DFT results

Compound & System & Theory & Remark & ΔE$_{f}$ [SiH$_{4}$(g)/H$_{2}$(g) reference] [eV] \\
\hline
SiH3SiH2SiH2 adsorbed on Si-terminated tetragonal MoSi2(112) precovered with 1.8 C6H6 per nm² & 1.65 nm² cell & optB88-vdW//rev-vdW-DF2 & the same calculation in rev-vdW-DF2 missed its lab check on clean surfaces; an adsorbed state may be short-lived & -0.92 \\